First-principles data

When Zn3BeTe4 (P-43m, cubic) is calculated with an optimally tuned hybrid (PBE-based, with a spin-orbit correction), the computed excess of the least direct gap over the band gap, by the optimally tuned hybrid is 0.03 eV. When CuZn2AlS4 (I-42m) is calculated with an optimally tuned hybrid (PBE-based, with a spin-orbit correction), the computed excess of the least direct gap over the band gap, by the optimally tuned hybrid is 0.00 eV. We ran an optimally tuned hybrid (PBE-based, with a spin-orbit correction) on β-Ga2O3 (C2/m) and found that its computed excess of the least direct gap over the band gap, by the optimally tuned hybrid is 0.00 eV. We ran an optimally tuned hybrid (PBE-based, with a spin-orbit correction) on HfSiO4 (I41/amd) and found that its computed excess of the least direct gap over the band gap, by the optimally tuned hybrid is 0.41 eV. We ran an optimally tuned hybrid (PBE-based, with a spin-orbit correction) on Zn3Te2Se (Cc, monoclinic) and found that its computed excess of the least direct gap over the band gap, by the optimally tuned hybrid is 0.00 eV. When Bi2GeO5 (Cmc2_1, orthorhombic) is calculated with an optimally tuned hybrid (PBE-based, with a spin-orbit correction), the computed excess of the least direct gap over the band gap, by the optimally tuned hybrid is 0.15 eV. When CuTeSeCl (P2_1/c, monoclinic) is calculated with an optimally tuned hybrid (PBE-based, with a spin-orbit correction), the computed excess of the least direct gap over the band gap, by the optimally tuned hybrid is 0.13 eV. When LaBO3 (Pnma, orthorhombic) is calculated with an optimally tuned hybrid (PBE-based, with a spin-orbit correction), the computed excess of the least direct gap over the band gap, by the optimally tuned hybrid is 0.02 eV. We ran an optimally tuned hybrid (PBE-based, with a spin-orbit correction) on K2Pb2O3 (I213) and found that its computed excess of the least direct gap over the band gap, by the optimally tuned hybrid is 0.02 eV. We ran an optimally tuned hybrid (PBE-based, with a spin-orbit correction) on AgGaS2 (Pna2_1, orthorhombic) and found that its computed excess of the least direct gap over the band gap, by the optimally tuned hybrid is 0.00 eV. We ran an optimally tuned hybrid (PBE-based, with a spin-orbit correction) on ZnIn2SeS3 (P2/m, monoclinic) and found that its computed excess of the least direct gap over the band gap, by the optimally tuned hybrid is 0.02 eV. When ordered InTe0.5S0.5 (P3m1, trigonal) is calculated with an optimally tuned hybrid (PBE-based, with a spin-orbit correction), the computed excess of the least direct gap over the band gap, by the optimally tuned hybrid is 0.88 eV. When BeTe (F-43m, cubic) is calculated with an optimally tuned hybrid (PBE-based, with a spin-orbit correction), the computed excess of the least direct gap over the band gap, by the optimally tuned hybrid is 1.80 eV. When zinc-blende SiC is calculated with an optimally tuned hybrid (PBE-based), the computed excess of the least direct gap over the band gap, by the optimally tuned hybrid is 3.47 eV, the tuned share of exact exchange at short range is 24.2 % and the spread of the Wannier function that it's tuned on is 2.15 Å². When LiGaO2 (Pna2_1, orthorhombic) is calculated with an optimally tuned hybrid (PBE-based, with a spin-orbit correction), the computed excess of the least direct gap over the band gap, by the optimally tuned hybrid is 0.00 eV. When CuInTe2 (I-42d, tetragonal) is calculated with an optimally tuned hybrid (PBE-based, with a spin-orbit correction), the computed excess of the least direct gap over the band gap, by the optimally tuned hybrid is 0.00 eV. We ran an optimally tuned hybrid (PBE-based, with a spin-orbit correction) on beta-Ge3N4 and found that its computed excess of the least direct gap over the band gap, by the optimally tuned hybrid is 0.00 eV. When LuSnSbO6 (P312) is calculated with an optimally tuned hybrid (PBE-based, with a spin-orbit correction), the computed excess of the least direct gap over the band gap, by the optimally tuned hybrid is 0.06 eV. We ran an optimally tuned hybrid (PBE-based, with a spin-orbit correction) on MgZnSe2 (Pmn21) and found that its computed excess of the least direct gap over the band gap, by the optimally tuned hybrid is 0.00 eV. When ordered MgTe0.8S0.2 (I-4m2, tetragonal) is calculated with an optimally tuned hybrid (PBE-based, with a spin-orbit correction), the computed excess of the least direct gap over the band gap, by the optimally tuned hybrid is 0.00 eV. We ran an optimally tuned hybrid (PBE-based, with a spin-orbit correction) on Ba3SrSn2O6 (P-3m1) and found that its computed excess of the least direct gap over the band gap, by the optimally tuned hybrid is 0.36 eV. We ran an optimally tuned hybrid (PBE-based, with a spin-orbit correction) on BaSi4O9 (P321, trigonal) and found that its computed excess of the least direct gap over the band gap, by the optimally tuned hybrid is 0.00 eV. When Rb2SnAs2 (Ibam) is calculated with an optimally tuned hybrid (PBE-based, with a spin-orbit correction), the computed excess of the least direct gap over the band gap, by the optimally tuned hybrid is 0.20 eV. We ran an optimally tuned hybrid (PBE-based, with a spin-orbit correction) on Ca3MoO6 (P21/c) and found that its computed excess of the least direct gap over the band gap, by the optimally tuned hybrid is 0.18 eV.